Simulation summary

crystal & symmetry & method & result \\
\hline
CsV2O5 & P21/c & r²SCAN+U & m$_e$* along b 8.8 m_e; electron effective mass in a direction tilted 2 degrees from the perpendicular to the ab plane 15 m_e \\
Sr$_8$Y & I4/mmm, #139 & r2SCAN & ħω_p 1.99 eV; √⟨v_F²⟩ 3.05 ×10⁵ m/s; ρλ 42.6 ×10⁻¹⁶ Ω m²; lowest plasma frequency ω$_p$ 1.69 eV; plasma frequency along the direction where it is highest 2.12 eV; product of resistivity and electron mean free path along the most favourable axis 37.0 ×10⁻¹⁶ Ω m² \\
BiCu$_2$VO$_6$ & P-1, #2 & r2SCAN & shear modulus μ 36.2 GPa; elastic modulus 96.2 GPa; ν 0.33; theoretical density 6.30 g/cc; modulus of hydrostatic compression 88.3 GPa; elastic anisotropy index Aᵁ 0.87 \\
Ag$_2$B$_2$Se$_3$S & C2, #5 & r2SCAN & Ag 4d electron count per atom (filled states) 9.9; VBM-referenced center of mass of the occupied Ag 4d partial DOS -3.41 eV; B 2p electron count per atom (filled states) 2.3; Se 4p electron count per atom (filled states) 4.4; VBM-referenced center of mass of the occupied Se 4p partial DOS -3.34 eV; S 3p electron count per atom (filled states) 4.4 \\
Ba(PF$_6$)$_2$ & P-4m2, #115 & r²SCAN+rVV10 & electron effective mass m* 0.65 m_e \\
La$_4$Sb$_2$PTe & P2/m, #10 & r²SCAN+rVV10 & reflectance at 450 nm 35 %; reflectance at 550 nm 34 %; reflectance at 633 nm 32 %; reflectance at 650 nm 33 % \\
TaFeAl & Imma & r2SCAN & ρλ along the worst axis 36.2 ×10⁻¹⁶ Ω m² \\
AuBi & P63/mmc & r²SCAN+rVV10 & average net Bader charge per Au atom -0.53 e; average net Bader charge per Bi atom 0.53 e \\
Sr$_2$FeRh$_2$ & C2/c, #15 & r2SCAN & principal component of the electric field gradient at the strontium site 7.33 ×10²¹ V/m²; electric field gradient asymmetry η at the strontium nucleus 0.81; absolute value of eQV_zz/h at the strontium nucleus 54.0 MHz; frequency of the uppermost Sr NQR line 8.51 MHz; principal component of the electric field gradient at the iron site 4.93 ×10²¹ V/m²; electric field gradient asymmetry η at the iron nucleus 1 \\
Ge$_3$Ir$_2$Te$_3$ & R-3, #148 & r2SCAN & atomic volume 22.9 Å3/atom \\
Sc$_6$SbSe$_4$ & Cmcm, #63 & HSE06 & theoretical energy gap 0.00 eV \\
Cs$_3$UNp$_2$Se$_6$ & C2/m, #12 & r²SCAN+rVV10 & electron m* at 3° relative to the a axis 0.25 m_e; m$_e$* along b 0.32 m_e; electron effective mass in a direction tilted 3 degrees from the perpendicular to the ab plane 0.63 m_e \\